formula & functional & remark & result \\
\hline
ZnO grown in a hydrogen ambient (10^0 bar, 950 °C, anion share 1) with Li at a doping level of 10^15.5 cm⁻³ and given a post-growth anneal at 950 °C & VASP (PBEsol) & hydrogen from H2 or its compound with the anion, whichever gives it the lower chemical potential & EF (T = 300 K) 0.268 eV; common logarithm of the solubility per cubic centimeter 21.05; supersaturation (μ − μ_sat) -1.83 eV \\
GaN incorporating 29% AlN and 10^16.5 magnesium atoms per cm³, grown at 1000 °C with anion share 1 under a hydrogen pressure of 10^0 bar and subsequently heat-treated at 900 °C & our DFT code (r²SCAN) & hydrogen from H2 or its compound with the anion, whichever gives it the lower chemical potential & EF (T = 300 K) 0.239 eV \\
GaN, doped with 10^15.8 cm⁻³ Be, grown at 860 °C with anion share 1 and 10^0 bar of hydrogen, annealed at 860 °C & our DFT code (r²SCAN) & hydrogen from H2 or its compound with the anion, whichever gives it the lower chemical potential & EF (T = 300 K) 0.259 eV; acceptor transition level relative to the VBM 0.218 eV \\
GeO2, doped with 10^16 cm⁻³ Al, grown at 1300 °C with anion share 1 and 10^−0.5 bar of hydrogen, annealed at 900 °C & our DFT code (r²SCAN) & hydrogen from H2 or its compound with the anion, whichever gives it the lower chemical potential & EF (T = 300 K) 0.217 eV; acceptor transition level relative to the VBM 0.112 eV; common logarithm of the solubility per cubic centimeter 20.85 \\
AlN, doped with 10^16.1 cm⁻³ Mg, grown at 1100 °C with anion share 1 and 10^0 bar of hydrogen & our DFT code (r²SCAN) & hydrogen from H2 or its compound with the anion, whichever gives it the lower chemical potential & EF (T = 300 K) 0.278 eV; acceptor transition level relative to the VBM 0.309 eV; base-10 logarithm of the compensating charge per cubic centimeter 12.4 \\
SnO₂ grown in a hydrogen ambient (10^0 bar, 1300 °C, anion share 0.9) with Ga at a doping level of 10^15.8 cm⁻³ and given a post-growth anneal at 1000 °C & HSE (33% exact exchange) defect energies in mass-action equations & hydrogen from H2 or its compound with the anion, whichever gives it the lower chemical potential & EF (T = 300 K) 1.02 eV; common logarithm of the solubility per cubic centimeter 18.68; supersaturation (μ − μ_sat) -0.858 eV \\